NaCrSe2 (space group R3m, no. 160) by PBEsol -> largest spin moment on one atom 2.942 μB [observed: NaCrSe2 (R-3m): ordered moment = 2.36 μB (for Cr, powder neutron diffraction)]
NbMoSe4 (space group Pmma, no. 51) by r2SCAN+rVV10 -> density of states within about 0.4 eV of the Fermi level 0.519 states/eV per atom